DFT results

When the (100) surface of Ge5PbSi4 (space group I-4m2, no. 119) (8.1 Å thick layer) is calculated with PBE (remark: doubtful: the cells may differ in a second way, such as a distortion that only some of them made, so their differences needn't come from the stated change), the work function is 4.69 eV.